According to r2SCAN, the (110) facet of RhPt5Pd4 (P4/mmm) (t_film = 7.8 Å) has a density of states within about 0.2 eV of the Fermi level of 1.666 states/eV per atom.
At the TASK level, Cr substituting for Cd in wurtzite CdSe (P63mc) (1 in 18) shows a calculated gap between filled and empty levels of 0.000 eV.